DFT results

m-HfO2, Ir(i) defect, spin magnetic moments of 0 and 1 μB in charge states +3 and +2, respectively by DFT-r2SCAN (remark: a lower electronic state was found; the host also self-traps holes; such energies were too low in their lab check) -> vertical absorption energy for exciting a valence band electron to the defect at charge +3 3.50 eV